DFT results

Within LMBJ, NbTaN2 [Pc, no. 7] is found to have an average electron effective mass of 0.49 m_e.